DFT results

crystal; theory; remark; shortest bond from adsorbate Si to surface Ru [Å]; shortest bond from adsorbate H to surface Ru [Å]; longest Si-H bond length within the adsorbate [Å]
SiH2/Ru(10-11) adsorption system; rev-vdW-DF2; some starts fell apart, so it may be short-lived; 2.37; 1.71; 1.81